Calculated properties

Within RPBE, Pb incorporated on the Al sublattice (next to 9 Al, 2 Mo and 3 Ru) in MoRuAl4 (#65) (on 1 of 24 sublattice sites) is found to have a density of states within about 0.4 eV of the Fermi energy of 0.794 states/eV per atom.
Within optB88-vdW, the (10-10) facet of Zr2NbN3 (#164) (t_film = 11.0 Å) is found to have a work function φ of 4.0 eV.